Calculations on C4H10N2O4 in P212121 (-1% biaxial strain in the (001) plane) with r²SCAN+D3(BJ) yield a hole mass (harmonic mean over directions) of 4.036 m_e. Calculations on Y₂InGaAl₃Sb₇ in Cm with DFT (PBEsol) yield a formation energy of -0.23 eV per atom.